First-principles data

WGe in P2$_1$3, $\mathrm{P_{Ge}}$, 12.5% P doping
functional: r²SCAN
a: 4.954 Å
average nearest-neighbor distance at the 13-coordinate dopant site: 2.825 Å
volume change per atom: -0.979 %

Sn$_4$Ge$_2$SeTe$_5$ in P3m1
functional: GGA-PBE
a: 4.370 Å
unit cell dimension c: 22.22 Å

CdO (cadmium oxide) in Fm-3m
functional: GGA-PBEsol
a: 4.686 Å
lab value: a = 4.7 Å

Sc$_3$Al$_2$N$_5$ in C2/m
functional: r²SCAN
a: 10.19 Å
length of lattice vector b: 3.080 Å
unit cell dimension c: 7.528 Å
crystal density: 4.190 g/cm3
mean NN distance: 2.098 Å
interaxial angle β in the conventional cell: 119.7 deg

CoPd$_2$Ni in Pmm2
functional: GGA-PBEsol
a: 2.637 Å
length of lattice vector b: 3.605 Å
unit cell dimension c: 5.335 Å

Mg$_2$Cd$_2$SeTe$_3$ in C2, $\mathrm{Ga_{Cd}}$, on 1 of 8 sublattice sites
functional: r²SCAN
a: 14.27 Å
length of lattice vector b: 6.389 Å
unit cell dimension c: 6.390 Å
average nearest-neighbor distance at the 4-coordinate dopant site: 2.770 Å
volume change per atom: -0.081 %

TaNbN$_2$ in P-6m2
functional: GGA-PBEsol
a: 2.952 Å
unit cell dimension c: 5.536 Å
crystal density: 12.00 g/cm3
mean NN distance: 2.194 Å
minimum nearest-neighbour distance: 2.192 Å

Au2CuSn3 in P-3m1
functional: GGA-PBEsol
a: 4.267 Å
unit cell dimension c: 16.04 Å
crystal density: 10.68 g/cm3
mean NN distance: 2.702 Å
minimum nearest-neighbour distance: 2.591 Å

CuMnSb in I-4m2, $\mathrm{Cd_{Sb}}$, on 1 of 8 sublattice sites
functional: GGA-PBEsol
a: 4.241 Å
unit cell dimension c: 5.889 Å
average nearest-neighbor distance at the 4-coordinate dopant site: 2.602 Å
volume change per atom: -0.752 %

TiMoS2Se2 in P3m1
functional: r²SCAN+D3(BJ)
a: 3.315 Å
unit cell dimension c: 12.49 Å

Al4GaInAs6 in P2
functional: r²SCAN
a: 5.752 Å
length of lattice vector b: 5.754 Å
unit cell dimension c: 9.055 Å

PbB$_2$GeO$_6$ in R-3
functional: GGA-PBEsol
a: 4.806 Å
unit cell dimension c: 16.55 Å